Simulation summary

Ge4SSeTe2 (Pm)
functional: r2SCAN+rVV10
mean distance from the Ge site to its 6 nearest neighbours: 2.966 Å

monoclinic ordered Ge0.75Si0.25O2 (P2/m, No. 10)
functional: DFT (PBEsol)
mean distance from the Ge site to its 6 nearest neighbours: 1.888 Å

monoclinic Ge4HfSnO8 (P2/m, No. 10)
functional: DFT (r2SCAN)
mean distance from the Ge site to its 6 nearest neighbours: 2.507 Å

monoclinic ordered Sn0.25Ge0.75O2 (C2/m, No. 12)
functional: DFT (PBE)
mean distance from the Ge site to its 6 nearest neighbours: 1.932 Å

monoclinic GePtS2Se2 (P2/m, No. 10)
functional: rVV10
mean distance from the Ge site to its 6 nearest neighbours: 2.536 Å

monoclinic GeSSe (P2/m, No. 10)
functional: PBE+D3(BJ)
mean distance from the Ge site to its 6 nearest neighbours: 2.493 Å

monoclinic ordered Hf0.5Ti0.5GeO4 (C2/m, No. 12)
functional: DFT (PBEsol)
mean distance from the Ge site to its 6 nearest neighbours: 1.920 Å

monoclinic CsRbGeBr3I3 (C2, No. 5)
functional: DFT (PBEsol)
mean distance from the Ge site to its 6 nearest neighbours: 2.625 Å

monoclinic GeMoS3 (P21/m, No. 11)
functional: DFT (PBEsol)
mean distance from the Ge site to its 6 nearest neighbours: 2.591 Å

monoclinic HfZr2GeO8 (Cm, No. 8)
functional: DFT (r2SCAN)
mean distance from the Ge site to its 6 nearest neighbours: 1.938 Å

monoclinic Ge7SSe3Te3 (Cm, No. 8)
functional: DFT (r2SCAN)
mean distance from the Ge site to its 6 nearest neighbours: 2.955 Å

GeWSe4 (P2/m)
functional: rev-vdW-DF2
mean distance from the Ge site to its 6 nearest neighbours: 2.651 Å

HfGeN2 (C2/m)
functional: DFT (r2SCAN)
mean distance from the Ge site to its 6 nearest neighbours: 2.462 Å

HfGe2SiO8 (Pm)
functional: DFT (r2SCAN)
mean distance from the Ge site to its 6 nearest neighbours: 1.901 Å